{"compound": "amorphous InGaZnO4 of low density (5.53 g/cm³)", "system": "O atom (bonded to 3 In at 2.05 to 2.13 Å), defect-free, quenched sample 3", "method": "r²SCAN with semicore states", "remark": "such values missed their lab check; a learned potential made the glass", "nuclear quadrupole coupling constant C_Q of ¹⁷O [MHz]": 3.14}